Calculated properties

An O atom (bonded to 1 In, 1 Ga and 2 Zn; 2.90 Å from the defect) at an O vacancy holding one H (charge +1; as H on metal; the missing O was bonded to 3 In and 1 Zn; nearest metals In at 2.1 Å, In at 2.3 Å, In at 2.4 Å, Zn at 2.4 Å and Zn at 3.0 Å) in am-InGaZnO4 was studied in LAK on r2SCAN geometries (remark: such values missed their lab check; a learned potential made the glass), where its C_Q (e²qQ/h) of ¹⁷O equals 3.70 MHz.
Within ωB97M-V//r2SCAN+rVV10, the reaction O-H* + Mo(cht)(CO)3 → O-Mo(CO)3(cht·H)* (Mo(cht)(CO)3 = tricarbonyl(cycloheptatriene)molybdenum) at a full inhibitor layer of (dimethylamino)trimethylsilane (bound by SiMe3(NMe2) + H* → SiC3H9* + C2H7N; 2.8 per nm²) on amorphous SiO2 with 4.1 OH/nm² (A = 1.45 nm² per cell) (remark: not checked against measurements; from a constrained structure, not a true saddle; one patch of a glass that a learned potential made; the slab has a lower form; the true top may be higher) is found to have an ETS − E(separated reactants) of 1.84 eV, an Ea from the adsorbed state of 2.53 eV and a change in transition-state energy on inhibition, inhibited minus uninhibited, most favourable site on each surface of 1.81 eV.